DFT results

Formula	System	Method	Remark	Result
surface reaction Nb(CH3)3Cl2(a) → Nb(CH2)(CH3)2Cl2(a) + H(a) on the Si termination of NbSi2(10-12) in the presence of 13.7 preadsorbed Si atoms per nm²	lateral cell area: 1.53 nm²	optB88-vdW//rev-vdW-DF2	the same calculation in rev-vdW-DF2 missed its lab check on clean surfaces' barriers; an adsorbed state may be short-lived; a ligand has nearly left the adsorbed molecule; the layer has a lower arrangement that the search missed	intrinsic activation energy of the surface step, from the adsorbed reactant 1.19 eV
scission of surface-bound Co(PF3)4 into surface-bound Co(PF3)3 and PF3 on the Co/Si termination of CoSi2(110)	-	optB88-vdW//rev-vdW-DF2	the same calculation in rev-vdW-DF2 missed its lab check	intrinsic activation energy of the surface step, from the adsorbed reactant 0.45 eV
loss of one Br atom from adsorbed SiBrCH3 to the Mo(110) surface, leaving SiCH3* and Br*	-	rev-vdW-DF2	this method missed its lab check; the saddle is mainly another motion than the bond's breaking	intrinsic activation energy of the surface step, from the adsorbed reactant 0.05 eV
reaction Co(acac)2* → Co(CH3C(O)CHC(CH2)O)(acac)* + H* on Co/Si-terminated CoSi(100) precovered with 6.4 Cl per nm²	1.56 nm² cell, acac: acetylacetonate	RPBE//rev-vdW-DF2	the reactant is unbound in this method, so this means little	intrinsic activation energy of the surface step, from the adsorbed reactant 2.69 eV
reaction Al(dmap)I* → AlI* + dmap* on Al/Cu-terminated θ-CuAl2(101)	dmap: 1-dimethylamino-2-propoxide	optB88-vdW//rev-vdW-DF2	the same calculation in rev-vdW-DF2 missed its lab check	intrinsic activation energy of the surface step, from the adsorbed reactant 1.49 eV
the reaction SiI4* → SiI3* + I* on Si-terminated Mo5Si3(110)	-	optB88-vdW//rev-vdW-DF2	the same calculation in rev-vdW-DF2 missed its lab check; the barrier may be too low, as DFT didn't follow the whole path; it probably has a faster way to split	intrinsic activation energy of the surface step, from the adsorbed reactant 0.28 eV; Ea,app (from the gas-phase reactant) -2.40 eV
reaction cyclo[CCHCHCHCH]* → cyclo[CCCHCHCH]* + H* on Mo/N-terminated β-Mo2N(001)	-	rev-vdW-DF2	this method missed its lab check	intrinsic activation energy of the surface step, from the adsorbed reactant 0.56 eV
the reaction HCOOH* → HCOO* + H* on Rh(211) precovered with 5.6 Cl per nm²	1.07 nm² cell	RPBE//rev-vdW-DF2	the reactant is unbound in this method, so this means little	intrinsic activation energy of the surface step, from the adsorbed reactant 0.83 eV
SiH2I2* → SiH2I* + I* reaction on CO-precovered (6.2 CO/nm²) RuSi(110) of CsCl type with Ru/Si termination	lateral cell area: 0.97 nm²	RPBE//rev-vdW-DF2	it may split as it lands; the saddle has no imaginary mode on a rigid slab; the reactant is unbound in this method, so this means little	intrinsic activation energy of the surface step, from the adsorbed reactant 1.31 eV
decomposition of Ni(CO)4* to Ni(CO)3* + CO* on I-covered Ni/Si-terminated NiSi(111) at 4.3 I/nm²	lateral cell area: 1.16 nm²	RPBE//rev-vdW-DF2	the reactant is unbound in this method, so this means little	intrinsic activation energy of the surface step, from the adsorbed reactant 2.02 eV
the reaction CHCHNCH* → CHCHN* + CH* on Al-terminated NiAl(100)	-	r2SCAN+rVV10//rev-vdW-DF2	the same calculation in rev-vdW-DF2 missed its lab check	intrinsic activation energy of the surface step, from the adsorbed reactant 0.66 eV
the reaction AlH2* → AlH* + H* on Al-terminated D023-ZrAl3(110)	-	r2SCAN+rVV10//rev-vdW-DF2	the same calculation in rev-vdW-DF2 missed its lab check	intrinsic activation energy of the surface step, from the adsorbed reactant 0.31 eV
reaction SiH3CH3* → SiH2CH3* + H* on Si-terminated tetragonal MoSi2(112) precovered with 3.6 (Cp) per nm²	lateral cell area: 1.65 nm²	rev-vdW-DF2	this method missed its lab check on clean surfaces' barriers; the layer rearranges into a higher form than its reference, and a lower one may exist; the search may have missed a lower arrangement of the layer	intrinsic activation energy of the surface step, from the adsorbed reactant 1.09 eV; reverse barrier height, Eb,rev, from products at infinite separation on the surface 1.09 eV; Ea,app (from the gas-phase reactant) 0.78 eV
reaction H2* → 2 H* on Si-terminated C54-TiSi2(111) precovered with 17.6 H per nm²	lateral cell area: 1.36 nm²	RPBE//rev-vdW-DF2	the surface itself rearranges; the layer has a lower arrangement that the search missed; the barrier may be too high, as the path starts above the reactants' lowest state; the layer rearranges into a higher form than its reference, and a lower one may exist; the search may have missed a lower arrangement of the layer; may include a further rebuilding of the surface; DFT didn't follow the whole path	intrinsic activation energy of the surface step, from the adsorbed reactant 0.69 eV; reverse barrier height, Eb,rev, from products at infinite separation on the surface 0.84 eV
the reaction IrF2* → IrF* + F* on Ir(100)	-	optB88-vdW//rev-vdW-DF2	the same calculation in rev-vdW-DF2 missed its lab check	intrinsic activation energy of the surface step, from the adsorbed reactant 0.12 eV
reaction Ti(N(CH3)2)Cl* → Ti(N(CH3)2)* + Cl* on Si/Ti-terminated Ti5Si3(0001)	-	optB88-vdW//rev-vdW-DF2	the same calculation in rev-vdW-DF2 missed its lab check; the program warned about an electronic state	intrinsic activation energy of the surface step, from the adsorbed reactant 0.41 eV
loss of one H atom from adsorbed CH3N(C)CHCH(O)N(CH3)CH3 to the Co(0001) surface, leaving CH3N(C)CHCH(O)N(CH2)CH3* and H*	-	r2SCAN+rVV10//rev-vdW-DF2	the same calculation in rev-vdW-DF2 missed its lab check; its magnetic state may differ from rev-vdW-DF2's	intrinsic activation energy of the surface step, from the adsorbed reactant 1.13 eV
reaction Pt(CH2CHCH2)2* → Pt(CH2CHCH2)* + CH2CHCH2* on Si-terminated PtSi(011) (axes b < a < c) precovered with 17.7 Pt per nm²	lateral cell area: 1.58 nm²	r2SCAN+rVV10//rev-vdW-DF2	the same calculation in rev-vdW-DF2 missed its lab check on clean surfaces' barriers; the surface itself rearranges	intrinsic activation energy of the surface step, from the adsorbed reactant 0.29 eV; Ea,app (from the gas-phase reactant) -3.36 eV
reaction HCOOH* → HCO* + OH* on Ru(0001) precovered with 1.3 cod per nm²	1.59 nm² cell, cod: 1,5-cyclooctadiene	rev-vdW-DF2	this method missed its lab check on clean surfaces' barriers	intrinsic activation energy of the surface step, from the adsorbed reactant 0.15 eV; reverse barrier height, Eb,rev, from products at infinite separation on the surface 0.66 eV
reaction Al(hfac)(CH3)2* → Al(CH3)2* + hfac* on Al/Cu-terminated η2-CuAl(001) (axes b < c < a)	hfac: hexafluoroacetylacetonate	rev-vdW-DF2	this method missed its lab check; the path may rise further; a lower path, on which other bonds change too, may exist; only an estimate, as no saddle converged	intrinsic activation energy of the surface step, from the adsorbed reactant 1.07 eV; Ea,app (from the gas-phase reactant) -1.71 eV
loss of one Br atom from adsorbed CH3Br to the W(110) surface, leaving CH3* and Br*	-	r2SCAN+rVV10//rev-vdW-DF2	the same calculation in rev-vdW-DF2 missed its lab check	intrinsic activation energy of the surface step, from the adsorbed reactant 0.29 eV; Ea,app (from the gas-phase reactant) -0.71 eV
reaction HMe-amd* → Me-amd* + H* on Al-terminated Ni2Al3(10-11)	HMe-amd: N,N'-dimethylacetamidine, Me-amd: N,N'-dimethylacetamidinate	optB88-vdW//rev-vdW-DF2	the same calculation in rev-vdW-DF2 missed its lab check	intrinsic activation energy of the surface step, from the adsorbed reactant 1.07 eV; Ea,app (from the gas-phase reactant) -1.62 eV
the reaction Al(CH3)2Cl* → Al(CH3)2* + Cl* on Al-terminated RuAl(100) precovered with 2.5 acac per nm²	1.61 nm² cell, acac: acetylacetonate	rev-vdW-DF2	this method missed its lab check on clean surfaces' barriers; the saddle has no imaginary mode on a rigid slab	intrinsic activation energy of the surface step, from the adsorbed reactant 1.07 eV
reaction Sc(acac)3* → Sc(acac)2* + acac* on Al/Sc-terminated Al3Sc(111) precovered with 4.9 CH3 per nm²	2.03 nm² cell, acac: acetylacetonate	RPBE//rev-vdW-DF2	DFT didn't follow the whole path; the reactant is unbound in this method, so this means little	intrinsic activation energy of the surface step, from the adsorbed reactant 0.88 eV